Calculated properties

compound; symmetry; functional; result
La₅O₁₀Se₂Cl₃; C2/m, No. 12; r2SCAN; "nearest neighbours (Se–O) 1.68 Å; nearest neighbours (La–O) 2.37 Å; nearest neighbours (La–Cl) 2.99 Å"
KTl2GaI4; P2/m; r2SCAN+rVV10; formation energy -0.83 eV/atom